At the r2SCAN meta-GGA level, a N–Ga defect pair (N_O–Ga_Sn) in rutile SnO2 (space group P4_2/mnm) (charge +4, C1 symmetry, local vibrational mode: the 4th highest of 4 found about its light atoms, in a phonon gap) shows a vibration angle of the defect's N atom with respect to the c-axis of 77 degrees.
According to r2SCAN meta-GGA, Mg replacing Ga (Mg_Ga) in wurtzite GaN (charge -1, C3v symmetry, local vibrational mode: the 2nd highest of 2, in a phonon gap) has a vibration angle of the defect's Mg atom with respect to the c-axis of 2 degrees.